{"formula": "monolayer NbOBr2 in the NbOI2 structure", "case": "at +2% strain along the metal-oxygen chain axis with the other axis held, uniform polarization reversal at fixed lattice", "xc": "r²SCAN+rVV10", "remark": "not checked against measurements", "switching energy barrier [meV per 8-atom cell]": 76.07}
{"formula": "monolayer TiOBr2 in the NbOI2 structure", "case": "coherent reversal path at constant lattice", "xc": "PBEsol", "remark": "not checked against measurements", "switching energy barrier [meV per 8-atom cell]": 74.49}